First-principles data

CsVOBr2Cl2 in C2 by GGA-PBEsol → Debye temperature ΘD from the average sound velocity 109.2 K